DFT results

compound	symmetry	method	calculated band-gap energy [eV]	experiment
zinc-blende AlAs	F-43m	DD-r2SCANH with spin-orbit coupling	2.26	band gap = 2.13 eV (zincblende, 300 K)
Cu₂MgSiS₄	No. 121	HSE06 hybrid DFT	2.98	Cu2MgSiS4 (orthorhombic, Pmn21): band gap = 3.2 eV